Calculated properties

According to r²SCAN with spin–orbit coupling, conduction electrons in BaSrZn₂F₈ (I4̄) has a Seebeck coefficient at 600 K (doping 1e+18 per cm³) of -509 μV/K, a Seebeck coefficient at 600 K (doping 1e+19 per cm³) of -313 μV/K and a Seebeck coefficient at 600 K (doping 1e+20 per cm³) of -136 μV/K.
At the r²SCAN with spin–orbit coupling level, conduction electrons in Zn₂PN₃ (Cmc2₁) shows a Seebeck coefficient at 600 K (doping 1e+18 per cm³) of -442 μV/K, a Seebeck coefficient at 600 K (doping 1e+19 per cm³) of -249 μV/K and a Seebeck coefficient at 600 K (doping 1e+20 per cm³) of -91 μV/K.
According to r²SCAN with spin–orbit coupling, hole transport in α-vanadium pentoxide (Pmmn) has a Seebeck coefficient at 600 K (doping 1e+18 per cm³) of 796 μV/K, a Seebeck coefficient at 600 K (doping 1e+19 per cm³) of 598 μV/K, a Seebeck coefficient at 600 K (doping 1e+20 per cm³) of 400 μV/K and a Seebeck coefficient at 600 K (doping 1e+21 per cm³) of 211 μV/K.
At the r²SCAN with spin–orbit coupling level, conduction electrons in W₃MoSe₆S₂ (P3m1) (remark: The undoped crystal's own electrons and holes change the coefficient by 10 μV/K or more up to 10¹⁸ per cm³ at 600 K and up to 10¹⁹ at 900 K, and the second set's often at heavier doping and lower temperature too. Those values hang on the gap, and on giving electrons and holes the same relaxation time. r2SCAN usually makes a gap too narrow. HSE06 gives these bands a gap of 0.78 eV) shows a Seebeck coefficient at 600 K (doping 1e+18 per cm³) of -449 μV/K, a Seebeck coefficient at 600 K (doping 1e+19 per cm³) of -305 μV/K, a Seebeck coefficient at 600 K (doping 1e+20 per cm³) of -114 μV/K and a Seebeck coefficient at 600 K (doping 1e+21 per cm³) of -58 μV/K.
According to HSE06 with spin–orbit coupling, conduction electrons in tantalum nickel sulfide (Ta₂NiS₅) (Cmcm) has a Seebeck coefficient at 600 K (doping 1e+18 per cm³) of -46 μV/K, a Seebeck coefficient at 600 K (doping 1e+19 per cm³) of -420 μV/K, a Seebeck coefficient at 600 K (doping 1e+20 per cm³) of -286 μV/K and a Seebeck coefficient at 600 K (doping 1e+21 per cm³) of -87 μV/K.
According to r²SCAN with spin–orbit coupling, conduction electrons in matlockite-type strontium fluorobromide (P4/nmm) has a Seebeck coefficient at 600 K (doping 1e+18 per cm³) of -517 μV/K, a Seebeck coefficient at 600 K (doping 1e+19 per cm³) of -321 μV/K and a Seebeck coefficient at 600 K (doping 1e+20 per cm³) of -150 μV/K.
According to r²SCAN with spin–orbit coupling, electrons in Ca3Pb (Pm-3m) (remark: The undoped crystal's own electrons and holes change the coefficient by 10 μV/K or more up to 10²⁰ per cm³ at 300 K, up to 10²⁰ at 600 K and up to 10²⁰ at 900 K, and the second set's often at heavier doping and lower temperature too. Those values hang on the overlap, and on giving electrons and holes the same relaxation time. r2SCAN can close a real gap. HSE06 gives these bands no gap) has a Seebeck coefficient at 600 K (doping 1e+18 per cm³) of -23 μV/K, a Seebeck coefficient at 600 K (doping 1e+19 per cm³) of -24 μV/K, a Seebeck coefficient at 600 K (doping 1e+20 per cm³) of -33 μV/K and a Seebeck coefficient at 600 K (doping 1e+21 per cm³) of -41 μV/K.
At the r²SCAN with spin–orbit coupling level, conduction electrons in sanbornite (barium disilicate) shows a Seebeck coefficient at 600 K (doping 1e+18 per cm³) of -494 μV/K, a Seebeck coefficient at 600 K (doping 1e+19 per cm³) of -298 μV/K and a Seebeck coefficient at 600 K (doping 1e+20 per cm³) of -125 μV/K.